{"formula": "W₂S₃Te", "case": "2D sheet", "xc": "WC", "remark": "doubtful", "ionization potential [eV]": 5.84}
{"formula": "ZnSnSe₂", "case": "2D sheet, isotropic in-plane strain of +2.4%", "xc": "r²SCAN", "remark": "doubtful", "ionization potential [eV]": 5.66}
{"formula": "AlSe", "case": "2D sheet, isotropic in-plane strain of -2%", "xc": "r²SCAN", "ionization potential [eV]": 6.14}
{"formula": "GeBiSbTe₄", "case": "2D sheet", "xc": "LDA", "remark": "doubtful", "ionization potential [eV]": 5.38}
{"formula": "Ge₂SeTe", "case": "2D sheet", "xc": "MS0", "remark": "doubtful: the cell isn't fully relaxed", "ionization potential [eV]": 4.30}
{"formula": "CoCrS2Br2", "case": "sheet, -2% uniaxial strain along a shortest lattice vector", "xc": "HSE06", "ionization potential [eV]": 6.65}
{"formula": "MgCl₂", "case": "2D sheet, isotropic in-plane strain of +1%", "xc": "PBEsol", "ionization potential [eV]": 8.26}
{"formula": "SnInSbTe4", "case": "sheet", "xc": "LDA", "remark": "doubtful", "ionization potential [eV]": 5.35}
{"formula": "ScGeBiTe₄", "case": "2D sheet, isotropic in-plane strain of +0.75%", "xc": "LDA", "remark": "doubtful", "ionization potential [eV]": 5.93}
{"formula": "SnInBiTe4", "case": "sheet", "xc": "HSEsol", "remark": "doubtful", "ionization potential [eV]": 5.46}
{"formula": "Sn₂SeTe", "case": "2D sheet", "xc": "LAK", "remark": "doubtful: it relaxed to a cell whose proportions differ from the given one's by over 8%", "ionization potential [eV]": 4.69}
{"formula": "C₃NH₅I", "case": "2D sheet, in the C₃NH₅Br lattice", "xc": "r²SCAN+D3(BJ)", "ionization potential [eV]": 6.68}
{"formula": "As₂Te₃", "case": "2D sheet", "xc": "PBEsol+D3", "ionization potential [eV]": 4.75}
{"formula": "Zr₂S₃Se", "case": "2D sheet", "xc": "HSE06", "ionization potential [eV]": 6.71}
{"formula": "Ti₂ZrHfSe₈", "case": "2D sheet", "xc": "r²SCAN", "ionization potential [eV]": 5.66}
{"formula": "AmOBr", "case": "2D sheet, isotropic in-plane strain of +1.5%", "xc": "HSE06", "ionization potential [eV]": 6.68}